DFT results

AgMn(SeO₄)₂ [P-1] by DFT (r2SCAN) → C24 1.1 GPa, C25 3.6 GPa, C26 5.5 GPa, C34 7.2 GPa, C35 4.1 GPa, C36 2.4 GPa